DFT results

SCAN predicts that CaSn intermetallic in No. 63 has a near-Fermi-level density of states (DOS, window half-width ≈ 0.2 eV) of 0.447 states/eV per atom. MACE-MPA-0+D3(BJ) (machine-learned potential) gives Ge1 Hf2 O8 Si1 in No. 82 an E_form of -3.12 eV per atom. PET-OMAD-S (machine-learned potential) gives bismuth scandium aluminum oxide (Bi₂ScAlO₆) in No. 123 (at a pressure of 6 GPa) a V/N of 11.4 Å³/atom. DFT (PBE) predicts that a sheet of Hf3TiSe8 has a CBM depth below vacuum of 5.23 eV. DFT (PBE) gives Co₅AgCu₂ intermetallic in No. 6 a unit-cell parameter a of 5.130 Å, a b lattice parameter of 4.151 Å, a cell length c of 5.201 Å, a density of 9.110 g/cc, a mean nearest-neighbour distance of 2.485 Å and a lattice parameter β (conventional cell) of 119.3 °. DFT (PBEsol) gives TaNbP8 in P4/mmm a V/N of 16.3 Å³/atom. DFT (PBE) gives hafnium tungsten nitride (HfWN₂) in No. 187 a unit-cell parameter a of 2.966 Å, a cell length c of 5.753 Å, a density of 14.79 g/cc, a mean nearest-neighbour distance of 2.195 Å, a smallest first-neighbour distance of tungsten of 2.152 Å and a longest W–neighbour distance in the first coordination sphere of 2.152 Å. DFT (PBE) predicts that Ge2 Hf1 Si6 Ti3 in No. 3 has a smallest first-neighbour distance of silicon of 2.574 Å and a longest Si–neighbour distance in the first coordination sphere of 3.337 Å.